Calculated properties

cubic LaTiO3 (Pm-3m), +1.2% biaxial strain in the (001) plane by r2SCAN+rVV10 → DOS within ~0.2 eV of EF 0.410 states/eV per atom, energy relative to the unstrained structure 3.313 meV/atom, avg. in-plane stress (+ = tension) 4.028 GPa
zincblende CrSe by PBEsol → DOS within ~0.2 eV of EF 0.659 states/eV per atom, average vF 4.396 10⁵ m/s, near-EF spin polarization 98.67 %, largest local magnetic moment (spin contribution) 3.730 μB, E − E(NiAs-type) 218.7 meV/atom [expt.: CrSe (phase not stated): ordered moment 2.9 μB (for Cr, in the basal plane, only the component perpendicular to c; non-collinear umbrella structure, total moment is larger, neutron diffraction)]
ZrNbFe2 (Amm2) by rSCAN → DOS within ~0.2 eV of EF 1.017 states/eV per atom, average vF 2.475 10⁵ m/s
ScGeSbTe4 (R3m), -2% (0001) biaxial strain by r2SCAN+rVV10 (remark: doubtful) → DOS within ~0.2 eV of EF 0.070 states/eV per atom
Sn2S2SeTe (P3m1), (0001)-plane biaxial strain: +2%, cell clamped out of plane by r2SCAN+rVV10 → DOS within ~0.2 eV of EF 0.195 states/eV per atom
CoNiIn (P3m1), +3% (0001) biaxial strain by LAK → DOS within ~0.2 eV of EF 0.504 states/eV per atom, near-EF spin polarization -36.63 %, largest local magnetic moment (spin contribution) 1.674 μB
MgIrAs2 (R3m) by MS2 → DOS within ~0.2 eV of EF 0.514 states/eV per atom, average vF 4.706 10⁵ m/s
GaCrP (P-62m), uniaxial [1-100] strain of +0.8% by RPBE → DOS within ~0.2 eV of EF 0.722 states/eV per atom, near-EF spin polarization -4.13 %, largest local magnetic moment (spin contribution) 0.813 μB
CaSrNb2O6 (P4/mmm) by revTPSS (remark: doubtful) → DOS within ~0.2 eV of EF 0.242 states/eV per atom
AuAlTe2 (P3m1) by WC → DOS within ~0.2 eV of EF 0.269 states/eV per atom, average vF 3.322 10⁵ m/s
Fe3MnPtNi (P4mm), -1.5% (001) biaxial strain by r2SCAN → DOS within ~0.2 eV of EF 0.436 states/eV per atom, near-EF spin polarization -4.37 %, largest local magnetic moment (spin contribution) 3.081 μB
ordered Ta0.5Nb0.5C (Pmmn), constrained to the TaNbN2 lattice by PBE → DOS within ~0.2 eV of EF 0.316 states/eV per atom
ZrMoSiGe (Pmmm) by TPSS → DOS within ~0.2 eV of EF 0.554 states/eV per atom, average vF 5.502 10⁵ m/s
Sb4S3Te3 (Immm) by rSCAN → DOS within ~0.2 eV of EF 0.568 states/eV per atom
cubic NbN by rVV10 → DOS within ~0.2 eV of EF 0.511 states/eV per atom, average vF 7.702 10⁵ m/s
BaAg5 (P6/mmm), +0.8% (0001) biaxial strain by PBEsol (remark: doubtful) → DOS within ~0.2 eV of EF 0.510 states/eV per atom